Simulation summary

orthorhombic CaAu$_5$Ge$_2$ (calcium gold germanide) (Immm) by HSEsol => electronic density of states near the Fermi level (within about 0.4 eV) 0.271 states/eV per atom
monoclinic ordered Mg$_{0.25}$Cd$_{0.5}$Zn$_{0.25}$O (010) (C2/m), d$_{slab}$ = 7.9 Å by MACE-MPA-0 (machine-learned potential) => surface energy per unit area 1.24 J m⁻²
tetragonal Cs$_2$TeCl$_4$I$_2$ (I4/m), neutral Cl on the I site (ClI), 36-site supercell, all Δμ = 0 relative to the elemental phases by MACE-MPA-0 (machine-learned potential) => formation energy -0.60 eV
HfRhSn (P-62c), neutral Sn-on-Rh antisite (9-fold site), 36-atom cell, from the pure elements by DFT-PBEsol => formation energy 4.17 eV
rhombohedral FrLuSe$_2$ (francium lutetium selenide) (R$\bar{3}$m) by HSE12s => computed direct band gap 2.882 eV, harmonic mean of the directional hole effective masses 0.461 m0
HfGe2 (Cmcm) by r2SCAN+D3(BJ) => computed electronic band gap 0.00 eV; vs expt.: band gap = 0 eV (a metal, no gap)
orthorhombic KBa$_2$BiO$_5$ (potassium barium bismuth oxide) (Immm), substitutional S impurity at the O site (SO) (next to 1 Bi), on 1 of 20 sublattice sites by DD-RSH-CAM => computed widest DOS gap near the Fermi level E$_F$ 4.022 eV, computed energy gap between occupied and unoccupied states 4.022 eV
cubic TiMnFePt intermetallic (F$\bar{4}$3m) by PBEsol+DMFT => computed electronic band gap 0.00 eV
monoclinic BaTeSe$_2$ (001) (C2/c), d$_{slab}$ = 3.6 Å by DFT-HSE06 => ionization potential 5.07 eV
trigonal ordered Sr$_{0.5}$Ca$_{0.5}$CuP (11$\bar{2}$0) (P$\bar{3}$m1), d$_{slab}$ = 6.0 Å by DFT-r2SCAN => CBM depth below vacuum 3.22 eV
tetragonal ordered Cd$_{0.4}$Hg$_{0.4}$Zn$_{0.2}$Te (I$\bar{4}$m2) by SevenNet-l3i5 (machine-learned potential) => polycrystalline shear modulus in the Voigt-Reuss-Hill approximation 13.27 GPa, E$_{VRH}$ 35.38 GPa, second-order elastic constant C$_{11}$ 57.24 GPa, second-order elastic constant C$_{12}$ 18.27 GPa, second-order elastic constant C$_{13}$ 30.47 GPa, second-order elastic constant C$_{33}$ 45.99 GPa
hexagonal Co$_{12}$Ni$_3$Pd intermetallic (P$\bar{6}$m2) by DFT-PBEsol => heat of formation 0.02 eV atom⁻¹
cubic RuAl$_{12}$ intermetallic (Im$\bar{3}$), neutral vacancy on the Al sublattice (VAl), 26-atom simulation cell, Al-rich chemical potentials by r2SCAN+rVV10+SOC (remark: doubtful: it includes the strain energy of another functional's geometry) => formation energy 1.05 eV
tetragonal ordered Zr$_{0.5}$Ti$_{0.5}$PdCuAl (P$\bar{4}$m2), neutral Ti on the Zr site (TiZr), 32-site supercell, all Δμ = 0 relative to the elemental phases by DFT-r2SCAN => formation energy 0.29 eV
orthorhombic La$_5$Ru$_2$Sn intermetallic (Fmmm), substitutional Zr impurity at the La site (ZrLa) (4-fold site), on 1 of 20 sublattice sites by DFT-r2SCAN => electronic density of states near the Fermi level (within about 0.4 eV) 0.868 states/eV per atom
triclinic Li$_3$IrO$_4$ (lithium iridium oxide) (P$\bar{1}$), neutral vacancy on the Li sublattice (VLi) (site 2 of 2), supercell size: 32 atoms by DFT-r2SCAN => mean outward relaxation of the nearest neighbours around the defect 0.070 Å, largest displacement of a host atom 0.121 Å
cubic Pd$_7$Cu intermetallic (Fm$\bar{3}$m), neutral vacancy on the Pd sublattice (VPd) (next to 2 Cu and 10 Pd), 32-atom simulation cell, Pd-rich chemical potentials by PET-OMAD-S (machine-learned potential) => formation energy 1.46 eV
tetragonal SnCdNaKS$_4$ (I$\bar{4}$) by PBEsol+D3 (remark: doubtful: it includes the strain energy of another functional's geometry) => heat of formation -0.92 eV atom⁻¹
tetragonal Y$_2$Sb (yttrium antimonide) (P4/nmm), (101) face, d$_{slab}$ = 11.7 Å by DFT-PBEsol => electronic density of states near the Fermi level (within about 0.2 eV) 1.338 states/eV per atom
ScCo2ZnGe2 (P-3m1), Mg substituting for Zn, 1 in 6 by MACE-MPA-0 (machine-learned potential) => energy of substitution -0.10 eV
In3Al2N5 (R-3m), neutral In vacancy (site 2 of 2), 40-atom cell, from the pure elements by DFT-r2SCAN => formation energy 4.33 eV
SrHOBr (C2/m) by MS1 (remark: doubtful: it includes the strain energy of another functional's geometry) => heat of formation -2.12 eV atom⁻¹
monoclinic ZnSn$_4$ intermetallic (C2/c), neutral vacancy on the Sn sublattice (VSn), supercell size: 30 atoms by optPBE-vdW => electronic density of states near the Fermi level (within about 0.4 eV) 0.480 states/eV per atom
Ti3Nb3Al10 (Cmmm), neutral Ti-on-Al antisite (next to 8 Al and 4 Nb), 32-atom cell by DFT-PBEsol => electronic density of states near the Fermi level (within about 0.4 eV) 0.594 states/eV per atom